{"compound": "Σ3 (111)[1-10] symmetric tilt CSL boundary in CsCl-type NiAl with Al substituted by Zr", "system": "ground-state solute position, one solute per 0.57 nm² of boundary", "method": "DFT (r2SCAN)", "shortest Zr-Ni distance from the solute [Å]": 2.65, "shortest Zr-Al distance from the solute [Å]": 3.00, "Bader charge on the Zr solute atom [e]": 1.58, "Voronoi cell volume of the Zr solute [Å^3]": 14.9}